Simulation summary

* TaC (P63/mmc): r2SCAN magnetic moment per atom 0.00 μB per atom